Formula; Space group; System; lab value; Method; Remark; Calculated bandgap energy [eV]
Ba2TiNbO6; Fm-3m; at 6 GPa; -; HSE06; -; 0.00
InAl2P2Sb; #8; -; -; r2SCAN+D3(BJ); -; 1.38
Cs8AsPI2; #12; -; -; M06-SX; doubtful: the gap is so narrow that the bands may be crossed or inverted; 0.11
molybdenum sesquioxide; #167; under uniaxial strain of +0.5% in the [11-20] direction; -; HSE12s; -; 0.00
SrPtGe2; #166; -; -; HISS+SOC; -; 0.00
H2AlI5; #1; -; -; HSE06+D3; -; 4.58
AgMgInS3; #8; -; -; HSE06; -; 1.77
AgIn2AsS2; #119; 4 GPa; -; evGW@r2SCAN; -; 0.83
ordered Al0.5Ga0.5Sb0.25As0.75; #25; -; -; MGGAC; -; 1.54
Si2S3; #166; at the lattice parameters of Ge2S3; -; rVV10; -; 0.00
Cd2PtO4; #55; -; -; revM11; -; 7.95
CsAuZnSe2; Cmme; +3.38% shear strain between [001] and [100]; -; HSE06; -; 2.72
ordered Sr0.75Ca0.25Te; #65; -; -; HSE06; -; 2.43
LuTaN2O; #26; -; -; PBEsol; -; 1.39
strontium hafnate; #63; biaxially strained by -1.5% in the (010) plane; unstrained SrHfO3 (cubic perovskite, Pm-3m): band gap = 6.1 eV; PBEsol; doubtful: two programs disagree under PBEsol; 4.04
Heusler TiRu2Ga; #225; -; -; LDA; -; 0.00